r2SCAN run on KCuZrSe3 (Cmcm) finished: volume = 24 Å³ per atom
r2SCAN run on Nb7Mo5 (Cmmm) finished: volume = 17 Å³ per atom
r2SCAN run on SrCeSi4 (I-4m2) finished: volume = 22 Å³ per atom
r2SCAN run on Na4Cu3FeO8 (R-3m) finished: volume = 10 Å³ per atom